Computed values

Q: What does r²SCAN give for CrAuAl₂ [Pmn2₁, orthorhombic] (non-spin-polarized)?
A: The formation energy is 0.01 eV/atom.

Q: What does r²SCAN+U give for Mg₄CoFe₁₀O₂₀ [C2/c, monoclinic]?
A: The formation energy is -2.01 eV/atom.

Task: estimate the r²SCAN result for Zr₅Al₂C₃ [R3̄m, rhombohedral].
Answer: formation energy -0.81 eV/atom

Q: What does r²SCAN+rVV10 give for WSe5 [R3m]?
A: The formation energy is -0.12 eV/atom.

Task: estimate the r²SCAN+rVV10 result for Li5Hg4PbSb3 [P-43m].
Answer: formation energy -0.29 eV/atom

Task: estimate the r²SCAN+rVV10 result for ilmenite AgSbO3 [R-3].
Answer: formation energy -1.17 eV/atom

Q: What does r²SCAN give for Ca₂LuY₂Co₅C₅ [P4₂/mmc, tetragonal]?
A: The formation energy is -0.19 eV/atom.

Q: What does r²SCAN give for MgSiO₃ (magnesium metasilicate) [C2/m, monoclinic]?
A: The formation energy is -3.03 eV/atom.
When MgSiO3 (enstatite, Pbca) is measured, the formation enthalpy is -1548.9 kJ/mol (298 K).